First-principles data

[DFT (PBEsol)] trigonal In₂GaP₃ in P3m1, -1.5% biaxial strain parallel to (0001): calculated band-gap energy = 0.59 eV
[r²SCAN+D3(BJ)-ATM] K2ThSnSe3S in Pm: calculated band-gap energy = 1.59 eV